{"compound": "reaction Rh(acac)* + O* → Rh(CH3C(O)CHC(CH2)O)* + OH* on Rh(211)", "system": "acac: acetylacetonate", "method": "RPBE//rev-vdW-DF2", "remark": "this method puts whole depositions too far uphill", "reaction energy with each species adsorbed separately [eV]": -0.43}
{"compound": "the gas-phase reaction Ga(SiCl3)Cl2 → GaCl2 + SiCl3", "method": "a collision-limit estimate on r2SCAN-D4//PBE0-D3(BJ)", "remark": "not checked against measurements", "upper-limit estimate of log10(k∞ / s⁻¹) at T = 200 °C": -9.3, "upper-limit estimate of log10(k∞ / s⁻¹) at T = 300 °C": -4.4, "upper-limit estimate of log10(k∞ / s⁻¹) at T = 400 °C": -0.9}
{"compound": "biaxially strained (−1.5%) clean Si(001)-(2×1)", "system": "reaction Ge2H6(g) → GeH3* + GeH3* (dissociative adsorption; the two halves go to facing atoms of two dimer rows) at whichever two nearby dimer atoms give the lowest path (bare Si and bare Si), 2.29 nm² surface cell", "method": "transition-state theory on rev-vdW-DF2//r2SCAN+rVV10", "remark": "r2SCAN+rVV10 missed its lab check on barriers; a state with two lone dangling bonds may have a lower, spin-polarized form", "base-10 logarithm of the rate constant (s⁻¹) at 800 °C, with the adsorbed state as the initial state": 9.8, "base-10 logarithm of the rate constant (s⁻¹) at 1000 °C, with the adsorbed state as the initial state": 10.2}
{"compound": "α-Al2O3", "system": "gold on the aluminum site (AuAl), charge -2, atom: O with 3 Al at 1.78 to 1.86 Å, 1 Au at 2.09 Å and 1 O at 2.30 Å, 2.1 Å from the defect", "method": "HSE06 ΔSCF on r2SCAN geometries", "remark": "such values missed their lab check", "O 1s core-level shift relative to the perfect crystal [eV]": -1.42}